Within DFT (PBEsol), diffusion of the O interstitial or interstitialcy along the Σ5 (310)[001] symmetric tilt grain boundary in rock-salt TiN (remark: not checked against measurements) is found to have an E_seg relative to the same defect in bulk TiN (negative = bound) of -4.61 eV.